Calculations on the reaction SiH3CH3* → SiH2CH3* + H* on Si-terminated PtSi(011) (axes b < a < c) precovered with 4.4 PF3 per nm² (A = 1.58 nm²) with optB88-vdW//rev-vdW-DF2 (remark: the same calculation in rev-vdW-DF2 missed its lab check on clean surfaces' barriers; the layer has a lower arrangement that the search missed; counts from the reactant's rearranged layer; the search may have missed a lower arrangement of the layer; any barrier to entering the layer is left out) yield a transition-state energy relative to the gas-phase reactant of 0.23 eV.
Calculations on the complex formed by a niobium substitutional on hafnium and a barium substitutional on hafnium in m-hafnia (charge state -1) with r2SCAN (remark: such values missed their lab check, which had only other elements) yield a Hf 4f binding energy shift relative to defect-free bulk in the initial-state approximation (single atom 3.7 Å from the defect centre) of -0.43 eV and a Hf 4f binding energy shift relative to defect-free bulk in the initial-state approximation (single atom 4.4 Å from the defect centre) of -0.08 eV.
With r2SCAN, we obtain for an O atom (bonded to 3 In and 1 Ga; 3.33 Å from the defect) at interstitial H (charge +1; as a hydroxyl; nearest metals Ga at 2.5 Å, In at 2.7 Å, In at 2.8 Å, Ga at 3.1 Å and In at 3.1 Å) in indium gallium oxide (amorphous, 2 In per 1 Ga) (remark: such values missed their lab check; a learned potential made the glass; includes a lasting rearrangement of the glass) a ¹⁷O NMR quadrupolar coupling parameter C_Q of 2.58 MHz and a quadrupole asymmetry parameter η of 0.35.
With ωB97M-V/SMD//B3LYP-D4, we obtain for the aqueous cleavage of the Ge-Si bond of GeH2(SiH3)-SiH3 (a cluster model of SiGe) by F⁻ (2 further explicit waters, etchant at 1 mol/L, direct path with no adduct) (remark: this method missed its lab check; ωB97M-V's barriers for Ge and SiGe are far above those from measured etch rates) an activation free energy at 25 °C (largest rise from the reactants or any earlier minimum) of 152.9 kJ mol⁻¹, a log10(k_Eyring/s⁻¹) per bond at 25 °C with 1 mol/L etchant of -14.0 and a log_10 of the per-bond second-order Eyring rate constant (M⁻¹ s⁻¹) at 25 °C in the dilute limit of -14.0.
Calculations on Mo((CH₃)₃CN)2Cl₂* → Mo((CH₃)₃CN)Cl₂* + (CH₃)₃CN* on Mo(110) with 14.3 Zn nm⁻² preadsorbed (A = 1.75 nm²) with r2SCAN+rVV10//rev-vdW-DF2 (remark: the same calculation in rev-vdW-DF2 missed its lab check on clean surfaces' barriers; an adsorbed state may be short-lived; the barrier may be far too high, as the top wasn't joined to the reactant; no saddle, as the path falls straight to the products) yield a barrier along the proposed path, relative to the adsorbed reactant of 1.06 eV.
With transition-state theory on HSE06-D3(BJ)//r2SCAN+rVV10 with a ωB97M-V cluster correction, we obtain for the etch step (*O)3SiCl + HF(g) + NH3(g) → (*O)2SiClF + *OH + NH3(g) (HF breaking the Si-O back bond, with NH3 as the proton's relay) on α-cristobalite SiO2(101) with 4.9 Cl per nm² (1.63 nm² cell) (remark: r2SCAN+rVV10 missed its lab check on barriers; the products lie above the transition state) a log base 10 of the per-second reaction rate constant of the adsorbed species at 25 °C of -0.6, a log base 10 of the per-second reaction rate constant of the adsorbed species at 250 °C of 4.3 and a log base 10 of the per-second reaction rate constant of the adsorbed species at 600 °C of 6.9.
With r2SCAN+rVV10, we obtain for an O atom (bonded to P, and to Al of the surface) of intact adsorbed BuPO3H2 on a-Al₂O₃ functionalized with OH at 7.2 groups/nm² (θ = 0.45 nm⁻²) (remark: one small patch, and a learned potential made the glass; the surface is metastable, as it has a lower form) an O–P bond length of 1.51 angstrom, an O–Al bond length to the surface of 1.85 angstrom and a height above the topmost non-hydrogen atom of the adsorbate-free surface of 0.0 angstrom.
Calculations on MoOI₄* → MoI₄* + O* on the Si-terminated Mo₅Si₃(110) surface with optB88-vdW//rev-vdW-DF2 (remark: this method puts whole depositions too far uphill) yield a surface reaction energy ΔE, each adsorbate in its own cell of -0.40 eV.